Calculated properties

formula; symmetry; system; functional; result
barium silver tungsten oxide (Ba₂AgWO₆); I4/m, No. 87; -; r2SCAN+U; mass loss as O₂ in the first decomposition step 1.6 %
Pt-Co-Al compound Pt₂CoAl; P4/mmm, No. 123; (212) facet; r2SCAN meta-GGA; surface energy γ 1.9 J/m2
AgAl₃P₂Te₂; P4̄m2, No. 115; -; r2SCAN+rVV10; "D_calc 4.21 g/cc; energy relative to competing phases 56 meV atom⁻¹; energy of cohesion 3.82 eV atom⁻¹"
molybdenum nitride (Mo₅N₈); Cmcm, No. 63; -; DFT (PBEsol); calculated band gap 0.3 eV